{"compound": "freestanding Hf0.5Zr0.5O2 membrane with (010) faces and 6 cation layers, derived from the polar oIII polymorph (Pca2_1)", "system": "c-axis polarization, alternating hafnium and zirconium planes, HF uptake of 1 per 27 Å² per side", "method": "one-shot HSE06 on r2SCAN+rVV10 orbitals and geometries", "remark": "not checked against measurements; sensitive to the arrangement of H; the k-mesh can miss a band edge", "electron affinity (from the bulk band edge, mean of both faces) [eV]": 3.25}
{"compound": "free-standing ZrO2 slab (parent phase: monoclinic P21/c, orientation: (111), cation layers: 5)", "system": "O → NH substitution, 4 per 49 Å² on each side", "method": "r2SCAN+rVV10", "remark": "not checked against measurements; sensitive to the arrangement of H; the k-mesh can miss a band edge", "electron affinity (from the bulk band edge, mean of both faces) [eV]": 1.45}
{"compound": "free-standing HfO2 slab (parent phase: monoclinic P21/c, orientation: (011), cation layers: 8)", "system": "1 HCl(ads) per side per cell, cell area 37 Å²", "method": "r2SCAN+rVV10", "remark": "not checked against measurements; sensitive to the arrangement of H; the k-mesh can miss a band edge", "electron affinity (from the bulk band edge, mean of both faces) [eV]": 3.42}
{"compound": "free-standing β-Ga2O3 (001) slab (C2/m phase) with 8 cation layers", "system": "orientation given in the axes of a 12.2 × 3.0 × 5.8 Å cell, both faces clean", "method": "r2SCAN+rVV10", "remark": "not checked against measurements; the k-mesh can miss a band edge", "electron affinity (from the bulk band edge, mean of both faces) [eV]": 6.76}
{"compound": "a free-standing (110) film of 5 cation layers cut from rock salt (Fm-3m) MgO", "system": "bare", "method": "r2SCAN+rVV10", "remark": "not checked against measurements; the k-mesh can miss a band edge", "electron affinity (from the bulk band edge, mean of both faces) [eV]": 0.40}
{"compound": "(100)-cut slab of B1-ZnO (Fm-3m) with 4 cationic layers and vacuum on both sides", "system": "before adsorption", "method": "one-shot HSE06 on r2SCAN+rVV10 orbitals and geometries", "remark": "not checked against measurements; the k-mesh can miss a band edge", "electron affinity (from the bulk band edge, mean of both faces) [eV]": 3.52}
{"compound": "freestanding (111)-oriented brookite (Pbca) TiO2 film 2 cation layers thick", "system": "orientation given in the axes of a 9.2 × 5.4 × 5.1 Å cell, both faces clean", "method": "one-shot HSE06 on r2SCAN+rVV10 orbitals and geometries", "remark": "not checked against measurements; one-shot gaps come out too wide in this compound; the k-mesh can miss a band edge", "electron affinity (from the bulk band edge, face with the higher vacuum level) [eV]": 3.86, "electron affinity (from the bulk band edge, face with the lower vacuum level) [eV]": 3.75}